First-principles data

Task: estimate the ωB97X-D3(BJ) result for Ir(EtCp)(CO)2 + NH$_{2}$ → Ir(cyclo[C(CHCH$_{3}$)CHCHCHCH])(CO)$_{2}$ + NH$_{3}$ (gas-phase abstraction).
Answer: r(C–H) of the reacting bond in the first reactant 1.10 Å, Mayer bond order of the reacting C-H bond in the first reactant 0.94, first reactant's Hirshfeld charge on iridium 0.04 e and q$_{Hirshfeld}$(C) at the reaction site in the first reactant -0.07 e

Task: estimate the ωB97X-D3(BJ) result for the product complex of the gas-phase abstraction Pt(CH3)2(cod) + O → Pt(CH2)(CH3)(cod) + OH (triplet; cod: 1,5-cyclooctadiene).
Answer: C–H distance (bond broken in the reaction) 2.77 Å, Mayer bond order of the C–H bond broken in the reaction 0.00, O–H separation for the bond created by the reaction 0.97 Å and Mayer bond order of the O–H bond formed in the reaction 0.96

Task: estimate the ωB97X-D3(BJ) result for the reactant complex of the gas-phase abstraction Ni(EtCp)2 + CH3 → Ni(cyclo[C(CHCH3)CHCHCHCH])(EtCp) + CH4 (doublet).
Answer: C–H distance (bond broken in the reaction) 1.10 Å, Mayer bond order of the C–H bond broken in the reaction 0.93, C–H separation for the bond created by the reaction 2.62 Å and Mayer bond order of the C–H bond formed in the reaction 0.00

Task: estimate the ωB97X-D3(BJ) result for the gas-phase abstraction reaction of In(CH$_{3}$)$_{3}$ with CF$_{3}$ to give In(CH$_{2}$)(CH$_{3}$)$_{2}$ and CHF$_{3}$.
Answer: r(C–H) of the reacting bond in the first reactant 1.10 Å, Mayer bond order of the reacting C-H bond in the first reactant 0.95, first reactant's Hirshfeld charge on indium 0.60 e and q$_{Hirshfeld}$(C) at the reaction site in the first reactant -0.31 e

Q: What does ωB97X-D3(BJ) give for the Ga(CH$_{3}$CH)(C$_{2}$H$_{5}$)$_{2}$···NH$_{3}$ product complex formed by gas-phase abstraction from Ga(C$_{2}$H$_{5}$)$_{3}$ by NH$_{2}$ (total electron spin 1/2)?
A: The C–H distance (bond broken in the reaction) is 3.24 Å, the Mayer bond order of the C–H bond broken in the reaction is 0.00, the N–H separation for the bond created by the reaction is 1.01 Å and the Mayer bond order of the N–H bond formed in the reaction is 0.97.

Task: estimate the ωB97X-D3(BJ) result for the reactant complex of the gas-phase abstraction Cu(hfac)(vtms) + H → Cu(Si(CH2)(CH3)2(CHCH2))(hfac) + H2 (doublet; hfac: hexafluoroacetylacetonate, vtms: vinyltrimethylsilane, SiC5H12).
Answer: C–H distance (bond broken in the reaction) 1.10 Å, Mayer bond order of the C–H bond broken in the reaction 0.92, internuclear distance R(H–H) of the bond created by the reaction 2.52 Å and bond order (Mayer) of the H-H bond created by the reaction 0.00

Q: What does ωB97X-D3(BJ) give for the gas-phase abstraction Cu(P(CH3)3)Cp + H → Cu(P(CH2)(CH3)2)Cp + H2?
A: The r(C–H) of the reacting bond in the first reactant is 1.10 Å, the Mayer bond order of the reacting C-H bond in the first reactant is 0.94, the first reactant's Hirshfeld charge on copper is 0.28 e and the q$_{Hirshfeld}$(C) at the reaction site in the first reactant is -0.17 e.

Task: estimate the ωB97X-D3(BJ) result for the gas-phase abstraction SiH(N(CH3)2)3 + OH → SiH(N(CH2)(CH3))(N(CH3)2)2 + H2O.
Answer: r(C–H) of the reacting bond in the first reactant 1.10 Å, Mayer bond order of the reacting C-H bond in the first reactant 0.95 and q$_{Hirshfeld}$(C) at the reaction site in the first reactant -0.06 e

Task: estimate the ωB97X-D3(BJ) result for the gas-phase abstraction Ni(EtCp)2 + OH → Ni(cyclo[C(CH2CH2)CHCHCHCH])(EtCp) + H2O.
Answer: r(C–H) of the reacting bond in the first reactant 1.10 Å, Mayer bond order of the reacting C-H bond in the first reactant 0.97, first reactant's Hirshfeld charge on nickel 0.22 e and q$_{Hirshfeld}$(C) at the reaction site in the first reactant -0.12 e

Task: estimate the ωB97X-D3(BJ) result for the gas-phase abstraction Al(CH3)3 + O → Al(CH2)(CH3)2 + OH.
Answer: r(C–H) of the reacting bond in the first reactant 1.10 Å, Mayer bond order of the reacting C-H bond in the first reactant 0.94, first reactant's Hirshfeld charge on aluminum 0.59 e and q$_{Hirshfeld}$(C) at the reaction site in the first reactant -0.32 e